DFT results

1. elemental ruthenium (Ru) (space group #194), ordered alloy with Pt substituting for 1 of 16 Ru atoms, charge-neutral Ru15Pt cell with P-6m2 symmetry, under [0001] uniaxial tensile stress, remaining stresses zero: r2SCAN transverse strain ε_[2-1-10] under an applied tensile strain of 1% -0.2 %, transverse strain ε_[2-1-10] under an applied tensile strain of 2.5% -0.5 %, transverse strain ε_[2-1-10] under an applied tensile strain of 5% -1.0 %, transverse strain ε_[2-1-10] under an applied tensile strain of 7.5% -1.4 %, transverse strain ε_[2-1-10] under an applied tensile strain of 8.8% -1.6 %, transverse strain ε_[2-1-10] under an applied tensile strain of 10% -1.8 %
2. hafnium disilicide (HfSi2) (space group #63), C49 phase (c < a < b setting), uniaxial tension along [001], lateral stresses relaxed: r2SCAN transverse strain ε_[100] under an applied tensile strain of 1% -0.3 %, transverse strain ε_[100] under an applied tensile strain of 2.5% -0.7 %, transverse strain ε_[100] under an applied tensile strain of 5% -1.2 %, transverse strain ε_[100] under an applied tensile strain of 7.5% -1.7 %, transverse strain ε_[100] under an applied tensile strain of 10% -2.2 %
3. copper monoiodide (CuI) (space group #216), tensile loading in the [100] direction, uniaxial stress state: r2SCAN (remark: past the first instability in r2SCAN) transverse strain ε_[010] under an applied tensile strain of 45% -9.8 %, transverse strain ε_[010] under an applied tensile strain of 47.5% -10.0 %, transverse strain ε_[010] under an applied tensile strain of 50% -10.1 %, transverse strain ε_[010] under an applied tensile strain of 52.5% -10.1 %, transverse strain ε_[010] under an applied tensile strain of 55% -10.2 %, transverse strain ε_[010] under an applied tensile strain of 57.5% -10.3 %
4. metallic silver (Ag) (space group #225), tensile loading in the [100] direction, uniaxial stress state: r2SCAN (remark: past the first instability in r2SCAN) transverse strain ε_[010] under an applied tensile strain of 42.5% -7.0 %
5. TaAl3 (space group I4/mmm), D022 structure, under a constant hydrostatic pressure of 8 GPa, in tension along [001], other stresses relaxed, stress and strain counted from the hydrostatic state: r2SCAN (remark: past the first instability in r2SCAN) transverse strain ε_[100] under an applied tensile strain of 32.5% -2.7 %
6. carborundum (SiC) (space group #216), under [100] uniaxial compressive stress: r2SCAN transverse strain ε_[010] under an applied compressive strain of 24% 8.4 %, transverse strain ε_[010] under an applied compressive strain of 26% 9.4 %, transverse strain ε_[010] under an applied compressive strain of 28% 10.3 %, transverse strain ε_[010] under an applied compressive strain of 30% 11.2 %
7. niobium(III) nitride (NbN) (space group #225), tensile loading in the [210] direction, uniaxial stress state: r2SCAN (remark: in r2SCAN the structure is unstable, or nearly so, even before it's strained) transverse strain ε_[001] under an applied tensile strain of 6.9% -1.0 %, transverse strain ε_[001] under an applied tensile strain of 7.5% -1.1 %
8. titanium(IV) oxide (TiO2) (space group #136), rutile structure, uniaxial tensile stress along [110]: r2SCAN (remark: past the first instability in r2SCAN) ε_trans (⊥ load, ⊥ [001]) at ε_axial = +1% 0.1 %, ε_trans (⊥ load, ⊥ [001]) at ε_axial = +2.5% 0.3 %, ε_trans (⊥ load, ⊥ [001]) at ε_axial = +5% 0.5 %, ε_trans (⊥ load, ⊥ [001]) at ε_axial = +7.5% 0.8 %, ε_trans (⊥ load, ⊥ [001]) at ε_axial = +10% 1.1 %, ε_trans (⊥ load, ⊥ [001]) at ε_axial = +12.5% 1.4 %
9. ZnO (space group P63mc), wurtzite structure, under a constant hydrostatic pressure of 8 GPa, in tension along [2-1-10], other stresses relaxed, stress and strain counted from the hydrostatic state: r2SCAN ε_trans (⊥ load, ⊥ [0001]) at ε_axial = +13.1% -8.3 %, ε_trans (⊥ load, ⊥ [0001]) at ε_axial = +13.8% -8.9 %, ε_trans (⊥ load, ⊥ [0001]) at ε_axial = +15% -9.7 %, ε_trans (⊥ load, ⊥ [0001]) at ε_axial = +17.5% -11.6 %